crystal; case; method; remark; isotropic ⁶⁷Zn hyperfine coupling [MHz]; principal ⁶⁷Zn hyperfine value (smallest in size) [MHz]; principal ⁶⁷Zn hyperfine value (middle in size) [MHz]; principal ⁶⁷Zn hyperfine value (largest in size) [MHz]
amorphous In-Ga-Zn-O (In:Ga:Zn = 1:1:2); "Zn atom (neighbours O at 1.93, 1.98, 2.09 and 2.25 Å; nearest metal Zn at 2.87 Å; 1.9 Å from the defect) at an O vacancy (charge +1; the missing O was bonded to 1 In and 2 Zn; nearest metals Zn at 1.9 Å, In at 2.0 Å, Zn at 2.4 Å, Zn at 2.8 Å and In at 3.4 Å)"; HSE06 on r2SCAN geometries; "not checked against measurements; a learned potential made the glass; the isotropic part lacks core polarization; this form is never the stable one in HSE06"; 62.9; 55.8; 59.8; 73.1
gallium zinc oxide (amorphous, 1 Ga per 2 Zn); "Zn atom (neighbours O at 1.85, 1.94, 1.96 and 2.06 Å; nearest metal Zn at 2.75 Å; 4.87 Å from the defect) at an O vacancy holding one H (charge 0; as H on metal; the missing O was bonded to 2 Ga and 1 Zn; nearest metals Zn at 1.6 Å, Ga at 1.8 Å, Zn at 3.0 Å, Ga at 3.0 Å and Zn at 3.4 Å)"; LAK on r2SCAN geometries; "not checked against measurements; a learned potential made the glass; the isotropic part lacks core polarization; this form is never the stable one in HSE06"; -6.6; -6.0; -6.6; -7.2
amorphous In-Ga-Zn-O (In:Ga:Zn = 1:1:4); "Zn atom (neighbours O at 1.88, 1.98, 2.00 and 2.01 Å; nearest metal Ga at 2.92 Å; 2.54 Å from the defect) at an O vacancy holding two H (charge +1; as two H on metals; the missing O was bonded to 1 In and 3 Zn; nearest metals Zn at 1.8 Å, Zn at 1.9 Å, Zn at 2.1 Å, In at 2.6 Å and Ga at 3.2 Å)"; HSE06 on r2SCAN geometries; "a learned potential made the glass; the isotropic part lacks core polarization; this form is never the stable one in HSE06"; -6.6; -6.3; -6.7; -6.9
gallium zinc oxide (amorphous, 1 Ga per 1 Zn); "Zn atom (neighbours O at 1.90, 1.97 and 1.99 Å; nearest metal Ga at 2.90 Å; 1.87 Å from the defect) with the most spin in its sphere at an O vacancy (charge +1; the missing O was bonded to 1 Ga and 3 Zn; nearest metals Zn at 1.9 Å, Zn at 1.9 Å, Ga at 2.0 Å, Zn at 2.1 Å and Zn at 3.7 Å)"; r2SCAN meta-GGA; "not checked against measurements; a learned potential made the glass; the isotropic part lacks core polarization; this form is never the stable one in HSE06"; 138; 130; 132; 152
amorphous In-Ga-Zn-O (In:Ga:Zn = 5:1:3); "Zn atom (neighbours O at 1.91, 1.98, 1.99 and 2.32 Å; nearest metal Ga at 2.91 Å; 4.74 Å from the defect) at an O vacancy holding one H (charge 0; as H on metal; the missing O was bonded to 2 In, 1 Ga and 1 Zn; nearest metals In at 2.0 Å, In at 2.0 Å, In at 2.6 Å, In at 3.3 Å and Ga at 3.5 Å)"; HSE06 on r2SCAN geometries; "not checked against measurements; a learned potential made the glass; the structure isn't a minimum in HSE06; it may ionize in a larger cell; the isotropic part lacks core polarization; this form is never the stable one in HSE06"; 37.7; 37.1; 37.1; 39.0
indium zinc oxide (amorphous, 1 In per 3 Zn); "Zn atom (neighbours O at 1.91, 1.98, 1.99 and 2.05 Å; H at 2.24 Å; nearest metal Zn at 2.70 Å; 2.24 Å from the defect) at interstitial H (charge 0; as H on metal; nearest metals Zn at 1.7 Å, Zn at 2.0 Å, Zn at 2.2 Å, Zn at 2.7 Å and Zn at 2.8 Å)"; HSE06 on r2SCAN geometries; "a learned potential made the glass; the structure isn't a minimum in HSE06; the isotropic part lacks core polarization; this form is never the stable one in HSE06"; -17.5; -16.2; -18.0; -18.5
amorphous In-Ga-Zn oxide (In:Ga:Zn = 1:3:2); "Zn atom (neighbours O at 1.89, 2.03, 2.05 and 2.08 Å; nearest metal Ga at 3.01 Å; 4.73 Å from the defect) at an O vacancy (charge +1; the missing O was bonded to 3 Ga; nearest metals Ga at 1.7 Å, Ga at 1.7 Å, Zn at 3.1 Å, Ga at 3.3 Å and Zn at 3.3 Å)"; HSE06 on r2SCAN geometries; "not checked against measurements; a learned potential made the glass; the isotropic part lacks core polarization; this form is never the stable one in HSE06"; 12.3; 11.9; 11.9; 13.1
amorphous In-Ga-Zn-O (In:Ga:Zn = 3:2:1); "Zn atom (neighbours O at 2.00, 2.02, 2.02, 2.08 and 2.25 Å; nearest metal Zn at 2.97 Å; 2.31 Å from the defect) at interstitial H (charge 0; as H on metal; nearest metals Zn at 1.7 Å, Zn at 2.3 Å, Ga at 2.9 Å, Ga at 3.2 Å and Ga at 3.3 Å)"; HSE06 on r2SCAN geometries; "a learned potential made the glass; the structure isn't a minimum in HSE06; the isotropic part lacks core polarization; this form is never the stable one in HSE06"; -10.0; -7.5; -11.1; -11.4
amorphous InGaZnO4 (cooled at 3 K/ps); "Zn atom (neighbours O at 1.95, 2.00, 2.02 and 2.12 Å; nearest metal Zn at 2.80 Å; 1.88 Å from the defect) at an O vacancy (charge +1; the missing O was bonded to 1 In, 1 Ga and 2 Zn; nearest metals Ga at 1.8 Å, Zn at 1.9 Å, In at 2.5 Å, Zn at 2.8 Å and Ga at 3.6 Å)"; HSE06 on r2SCAN geometries; "not checked against measurements; a learned potential made the glass; it may ionize in a larger cell; the isotropic part lacks core polarization; this form is never the stable one in HSE06"; 46.2; 42.0; 45.0; 51.5
amorphous In-Ga-Zn-O (In:Ga:Zn = 1:3:6); "Zn atom (neighbours O at 1.93, 1.97 and 2.06 Å; nearest metal Ga at 2.97 Å; 1.91 Å from the defect) at an O vacancy (charge +1; the missing O was bonded to 1 Ga and 3 Zn; nearest metals Ga at 1.8 Å, Zn at 1.9 Å, Zn at 2.3 Å, Zn at 2.7 Å and Zn at 3.0 Å)"; r2SCAN meta-GGA; "not checked against measurements; a learned potential made the glass; the isotropic part lacks core polarization; this form is never the stable one in HSE06"; 125; 116; 119; 141
indium zinc oxide (amorphous, 1 In per 5 Zn); "Zn atom (neighbours O at 1.91, 2.00 and 2.03 Å; nearest metal Zn at 2.79 Å; 2.1 Å from the defect) at an O vacancy (charge +1; the missing O was bonded to 4 Zn; nearest metals Zn at 1.8 Å, Zn at 2.1 Å, Zn at 2.3 Å, Zn at 2.6 Å and Zn at 3.6 Å)"; HSE06 on r2SCAN geometries; "not checked against measurements; a learned potential made the glass; it may ionize in a larger cell; the isotropic part lacks core polarization; this form is never the stable one in HSE06"; 31.2; 24.8; 30.1; 38.9
indium zinc oxide (amorphous, 1 In per 2 Zn); "Zn atom (neighbours O at 1.92, 1.93 and 1.98 Å; nearest metal Zn at 2.72 Å; 2.02 Å from the defect) at an O vacancy (charge +1; the missing O was bonded to 4 Zn; nearest metals Zn at 1.9 Å, Zn at 1.9 Å, Zn at 2.0 Å, Zn at 2.4 Å and Zn at 3.4 Å)"; LAK on r2SCAN geometries; "not checked against measurements; a learned potential made the glass; it may ionize in a larger cell; the isotropic part lacks core polarization; this form is never the stable one in HSE06"; 121; 113; 115; 136
gallium zinc oxide (amorphous, 2 Ga per 1 Zn); "Zn atom (neighbours O at 1.90, 1.90 and 1.95 Å; nearest metal Zn at 2.99 Å; 2.35 Å from the defect) at an O vacancy (charge +1; the missing O was bonded to 2 Ga and 1 Zn; nearest metals Ga at 1.8 Å, Zn at 2.4 Å, Ga at 3.0 Å, Ga at 3.1 Å and Ga at 3.2 Å)"; HSE06 on r2SCAN geometries; "not checked against measurements; a learned potential made the glass; the isotropic part lacks core polarization; this form is never the stable one in HSE06"; 7.1; 5.7; 6.4; 9.2
amorphous In-Ga-Zn oxide (In:Ga:Zn = 2:1:2); "Zn atom (neighbours O at 1.83, 1.85 and 1.97 Å; nearest metal Zn at 2.66 Å; 2.31 Å from the defect) at an O vacancy (charge +1; the missing O was bonded to 1 In and 3 Zn; nearest metals In at 2.2 Å, Zn at 2.2 Å, Zn at 2.3 Å, Zn at 2.5 Å and Zn at 3.7 Å)"; r2SCAN meta-GGA; "not checked against measurements; a learned potential made the glass; it may ionize in a larger cell; the isotropic part lacks core polarization; this form is never the stable one in HSE06"; 2.8; 0.9; 2.7; 4.7
amorphous In-Ga-Zn-O (In:Ga:Zn = 1:4:1); "Zn atom (neighbours O at 1.91, 1.96 and 1.96 Å; nearest metal Ga at 2.61 Å; 4.74 Å from the defect) at an O vacancy holding one H (charge 0; as H on metal; the missing O was bonded to 1 In, 1 Ga and 2 Zn; nearest metals Zn at 1.7 Å, Zn at 1.9 Å, Ga at 2.2 Å, In at 2.4 Å and Ga at 3.5 Å)"; r2SCAN meta-GGA; "not checked against measurements; a learned potential made the glass; the isotropic part lacks core polarization; this form is never the stable one in HSE06"; 178; 165; 167; 201
indium zinc oxide (amorphous, 1 In per 1 Zn); "Zn atom (neighbours O at 1.88, 1.90, 1.94 and 2.22 Å; H at 1.85 Å; nearest metal Zn at 2.88 Å; 1.85 Å from the defect) at interstitial H (charge 0; as H on metal; nearest metals Zn at 1.8 Å, Zn at 1.8 Å, In at 3.6 Å, In at 3.6 Å and Zn at 3.6 Å)"; r2SCAN meta-GGA; "a learned potential made the glass; the isotropic part lacks core polarization; this form is never the stable one in HSE06"; -44.5; -28.3; -49.4; -55.7